Compound & Space group & System & Theory & Remark & Result \\
\hline
gas-phase DEA reaction TaF$_{2}$Cl$_{3}$ + e⁻ → TaFCl$_{3}$⁻ + F & - & - & B2GP-PLYP-D3(BJ)//ωB97X-D3(BJ) & not checked against measurements & reaction threshold energy from thermochemistry at 0 K 3.77 eV \\
CaCu2Ge2 & I4/mmm & - & r2SCAN + Boltzmann transport & this method missed its lab check & electrical resistivity due to phonon scattering at 295 K, current along a 11.9 μΩ-cm; electron-phonon resistivity at 295 K along [001] 7.17 μΩ-cm; phonon-limited electrical resistivity at 295 K, averaged over directions 9.75 μΩ-cm \\
Cu3Al & Pmmn & Al on Cu's site paired with interstitial Cu, lowest such form found, with the a axis shorter than b & RPBE + dilute-defect thermodynamics with r2SCAN vibrations & not checked against measurements & log10 of the equilibrium defect concentration per lattice site at 400 °C in the stoichiometric crystal -18.3; log10 of the equilibrium defect site fraction (per lattice site) at 400 °C, 0.2 at.% Al excess -18.1; log10 of the equilibrium defect site fraction (per lattice site) at 400 °C, 0.2 at.% Cu excess -18.4 \\
gas-phase reaction InH3 → InH + H2 & - & - & PBE0-D3(BJ) & - & absolute value of the TS imaginary frequency 1323 cm-1; shortest In-H distance in the transition state (breaking bond) 1.698 Å; longest In-H distance in the transition state (breaking bond) 2.001 Å; H···H separation in the TS geometry for the nascent bond 1.479 Å \\
Sc(cyclo[C(CH2)CHCHCHCH])(MeCp) adsorbed on Al/Sc-terminated Al3Sc(111) & - & - & RPBE//rev-vdW-DF2 & the same calculation in rev-vdW-DF2 missed its lab check & formation energy relative to Sc(s), CH$_{4}$(g) and H$_{2}$(g) 12.73 eV \\
WC (tungsten carbide) & #187 & isolated 0.76 nm thick (10-10) slab, asymmetric slab of 6 atomic layers, C-terminated top surface, T = 300 K, transport along [1-210] & PBEsol + non-self-consistent spin-orbit coupling on rescaled r2SCAN geometries & not checked against measurements; a lower magnetic state may have been missed; functionals differ widely on its moments & width-normalised Sharvin conductance G$_{Sh}$/W 11.1 G₀/nm; ballistic conductance per unit cross-sectional area 1.14 ×10¹⁵ S/m²; conductance per unit cross section relative to bulk in the ballistic limit 3.82; relative conductivity σ/σ$_{bulk}$ (constant-τ approximation, same τ for both) 3.35 \\
As dangling bond (backed by one As, one Ga and one In) with added F near the interface of Al2O3 on As-terminated In0.5Ga0.5As(001) & - & interface 2: In$_{0.5}$Ga$_{0.5}$As(001)/Al$_{2}$O$_{3}$, lower In$_{0.5}$Ga$_{0.5}$As face, As termination, 1.3 Å into In$_{0.5}$Ga$_{0.5}$As & HISS & one site in one model; a lower structure may be missing; the passivant doesn't stay bonded at the defect; the defect moves or rebonds away from this site; the same calculation in HSE06 missed its lab check & thermodynamic charge-state transition energy (-1/-2) from the valence band top of In$_{0.5}$Ga$_{0.5}$As 0.44 eV \\
Te-substituted InAs (F-43m, 3.7% Te occupancy on the As site, 6.6×10²⁰ cm⁻³) & - & periodic dopant array, charge state q = 0, cell fixed to the undoped r2SCAN+rVV10 lattice, no SOC & TASK on r2SCAN geometries & the same calculation in HSE06 missed its lab check; the sampled k-points may miss some valleys & Fermi level relative to the valence band maximum 1.945 eV; optical band gap widening 1.410 eV; electron optical effective mass 0.265 m0; ħω_p 1.85 eV \\
Si substituting for Ru at the coincidence interface of RuAl(110) with Si-terminated 3C-SiC(111) & - & most stable site, one solute atom per 1.64 nm², matched at 13:20 surface cells, rotated by 16.1°, SiC strained by 0.8% and -1.3% & DFT-r2SCAN & an idealized interface, with no sites tried inside the SiC; the host has moments that may be an artifact & Voronoi cell volume of the Si solute 14.3 Å^3 \\
wurtzite AlN doped with 8.33% B on the cation sites & - & (0001) film, +2% biaxial strain, one Al$_{44}$B$_{4}$N$_{48}$ SQS, lowest-barrier unconstrained switching path found, 48 f.u. & DFT-r2SCAN & not checked against measurements & transition-state energy for polarization switching, relative to the initial polar state 74.9 meV per formula unit \\
β-Si$_{3}$N$_{4}$(0001) bearing 6.0 NH$_{2}$ groups and 6.0 NH groups per nm² & - & reaction N-Ta(NMe2)4* + NH3 → N-Ta(NH2)(NMe2)3* + HNMe2 (co-reactant's ligand exchange; following N-H* + Ta(NMe2)5 → N-Ta(NMe2)4* + HNMe2; the grafted Ta is bonded to one NH of the surface), cell cross-section 1.50 nm² parallel to the surface & transition-state theory on r2SCAN+rVV10 & this method missed its lab check on barriers & log10 of the gas-surface reaction rate in s⁻¹ per free site at a reactant gas pressure of 1 Torr and 100 °C -4.8; log10 of the gas-surface reaction rate in s⁻¹ per free site at a reactant gas pressure of 1 Torr and 200 °C -3.5; log10 of the gas-surface reaction rate in s⁻¹ per free site at a reactant gas pressure of 1 Torr and 300 °C -2.6; log10 of the gas-surface reaction rate in s⁻¹ per free site at a reactant gas pressure of 1 Torr and 400 °C -1.9; lg(k/s⁻¹), adsorbed state → TS, at 100 °C 0.8; lg(k/s⁻¹), adsorbed state → TS, at 200 °C 2.9 \\
non-crystalline In-Ga oxide of metal composition In:Ga = 1:5 & - & Ga atom (neighbours O at 1.90, 1.92, 1.94, 1.95 and 2.02 Å; H at 2.07 Å; nearest metal Ga at 2.90 Å; 2.07 Å from the defect) at interstitial H (charge 0; as H on metal; nearest metals Ga at 2.1 Å, Ga at 2.1 Å, Ga at 2.6 Å, Ga at 3.0 Å and Ga at 3.1 Å) & LAK on r2SCAN geometries & a learned potential made the glass; this form is never the stable one in HSE06 & local s spin magnetization inside the PAW sphere -0.007 electrons; p component of the local spin magnetization in the PAW sphere -0.001 electrons; local d spin magnetization in the PAW sphere 0.012 electrons \\